Calculated properties

amorphous oxide with a metal composition of In:Ga:Zn = 4:1:1, O atom (bonded to 3 In; 2.73 Å from the defect) at an O vacancy holding two H (charge 0; as two H on metals; the missing O was bonded to 4 In; nearest metals In at 2.2 Å, In at 2.2 Å, In at 2.2 Å, In at 2.3 Å and In at 3.7 Å)
functional: r²SCAN
remark: not checked against measurements; a learned potential made the glass; includes a lasting rearrangement of the glass; with the core hole its sign may differ
O 1s BE shift (initial state only) vs. mean O BE of the defect-free film: -0.33 eV
O 1s binding energy shift without final-state effects, relative to the same atom in the absence of the defect: -0.12 eV

a-InGaZnO₄ (low density, 5.24 g/cc), O atom (bonded to 3 In and 1 Zn; 3.31 Å from the defect) at an O vacancy holding two H (charge +2; as one H on metal and a hydroxyl; the missing O was bonded to 1 In, 1 Ga and 1 Zn; nearest metals Ga at 1.6 Å, Zn at 2.0 Å, Zn at 3.0 Å, In at 3.0 Å and In at 3.6 Å)
functional: r²SCAN
remark: not checked against measurements; a learned potential made the glass; without the cell's charged background, about 0.2 eV higher per unit of positive charge; with the core hole its sign may differ
O 1s BE shift (initial state only) vs. mean O BE of the defect-free film: 0.32 eV
O 1s binding energy shift without final-state effects, relative to the same atom in the absence of the defect: 0.33 eV

amorphous oxide with a metal composition of In:Ga:Zn = 1:1:2, O atom (bonded to 2 In and 2 Zn; 3.03 Å from the defect) at an O vacancy (charge +2; the missing O was bonded to 1 In, 1 Ga and 2 Zn; nearest metals Zn at 1.8 Å, In at 2.3 Å, Zn at 2.5 Å, Zn at 3.0 Å and Ga at 3.1 Å)
functional: r²SCAN
remark: not checked against measurements; a learned potential made the glass; includes a lasting rearrangement of the glass; without the cell's charged background, about 0.2 eV higher per unit of positive charge; with the core hole its sign may differ
O 1s BE shift (initial state only) vs. mean O BE of the defect-free film: -0.23 eV
O 1s binding energy shift without final-state effects, relative to the same atom in the absence of the defect: 0.08 eV

amorphous In-Ga oxide (In:Ga = 1:5), O atom (neighbours Ga at 1.85 Å (which has 4 O), Ga at 1.86 Å (4 O), In at 2.16 Å (5 O)), defect-free, quenched sample 2
functional: r²SCAN
remark: not checked against measurements; a learned potential made the glass
O 1s BE shift (initial state only) vs. mean O BE of the defect-free film: 0.08 eV

amorphous oxide with a metal composition of In:Ga:Zn = 5:1:6, O atom (bonded to 2 In and 2 Zn; 3.90 Å from the defect) at interstitial H (charge -1; as a hydroxyl; nearest metals In at 2.6 Å, Zn at 2.6 Å, In at 2.7 Å, Zn at 2.7 Å and In at 2.8 Å)
functional: r²SCAN
remark: not checked against measurements; a learned potential made the glass; the structure isn't a minimum in HSE06; it may ionize in a larger cell; metals trap two of the electrons, and in HSE06 such forms are almost never as stable as charge +1; without the cell's charged background, about 0.2 eV higher per unit of positive charge; with the core hole its sign may differ
O 1s BE shift (initial state only) vs. mean O BE of the defect-free film: 0.04 eV
O 1s binding energy shift without final-state effects, relative to the same atom in the absence of the defect: -0.03 eV

amorphous Ga2O3, O atom (bonded to 3 Ga; 2.79 Å from the defect) at interstitial H (charge -1; as H on metal; nearest metals Ga at 1.6 Å, Ga at 2.0 Å, Ga at 2.7 Å, Ga at 2.8 Å and Ga at 3.2 Å)
functional: r²SCAN
remark: not checked against measurements; a learned potential made the glass; usually not the lowest form at this charge; without the cell's charged background, about 0.2 eV higher per unit of positive charge; with the core hole its sign may differ
O 1s BE shift (initial state only) vs. mean O BE of the defect-free film: 0.66 eV
O 1s binding energy shift without final-state effects, relative to the same atom in the absence of the defect: 0.14 eV

amorphous indium zinc oxide with an atomic In:Zn ratio of 5:1, O atom (bonded to 3 In; 1.72 Å from the defect) at interstitial H (charge +1; as a hydroxyl; nearest metals In at 2.5 Å, In at 2.7 Å, In at 2.8 Å, In at 2.8 Å and In at 2.9 Å)
functional: r²SCAN
remark: not checked against measurements; a learned potential made the glass; without the cell's charged background, about 0.2 eV higher per unit of positive charge; with the core hole its sign may differ
O 1s BE shift (initial state only) vs. mean O BE of the defect-free film: -0.11 eV
O 1s binding energy shift without final-state effects, relative to the same atom in the absence of the defect: 0.17 eV

amorphous gallium zinc oxide with an atomic Ga:Zn ratio of 2:1, O atom (neighbours Ga at 1.87 Å (which has 4 O), Ga at 1.91 Å (4 O), Zn at 2.03 Å (4 O), Zn at 2.24 Å (4 O); 2.66 Å from the defect) at an O vacancy holding one H (charge +1; as H on metal; the missing O was bonded to 2 Ga and 2 Zn; nearest metals Ga at 1.8 Å, Zn at 2.1 Å, Ga at 2.4 Å, Zn at 2.6 Å and Ga at 3.4 Å)
functional: r²SCAN
remark: not checked against measurements; a learned potential made the glass; without the cell's charged background, about 0.2 eV higher per unit of positive charge; with the core hole its sign may differ
O 1s BE shift (initial state only) vs. mean O BE of the defect-free film: 0.90 eV
O 1s binding energy shift without final-state effects, relative to the same atom in the absence of the defect: 0.74 eV